DFT (PBEsol) predicts that the neutral tin vacancy in zinc-blende tin carbide (32-atom host supercell) has a total spin magnetic moment of the cell of 2 μ_B and a largest on-site spin moment of 0.229 μ_B.
optB88-vdW predicts that the (001) surface of Li2O in P42/mnm (9.2 Å film) has an ionization energy of 5.3 eV.